GGA-PBEsol predicts that NiSi2 (nickel disilicide) (space group No. 225) has a bulk resistivity at room temperature of 11.0 uOhm cm. As measured, it has a resistivity of 50 μΩ cm (approximate). GGA-PBEsol predicts that tetragonal tin monophosphide has a bulk resistivity at room temperature of 7.6 uOhm cm. r²SCAN predicts that Li3PbSn2 (space group No. 123) has a bulk resistivity at room temperature of 11.5 uOhm cm. GGA-PBEsol predicts that LaSnH (space group No. 63) has a bulk resistivity at room temperature of 36.8 uOhm cm. GGA-PBEsol predicts that ScPt2Ga (space group No. 194) has a bulk resistivity at room temperature of 25.7 uOhm cm. GGA-PBEsol gives YbYSn4 (space group No. 38) a bulk resistivity at room temperature of 20.6 uOhm cm. r²SCAN predicts that YAuAl3 (space group No. 107) has a bulk resistivity at room temperature of 17.8 uOhm cm. r²SCAN predicts that NiAs-type aluminum phosphide has a bulk resistivity at room temperature of 34.9 uOhm cm.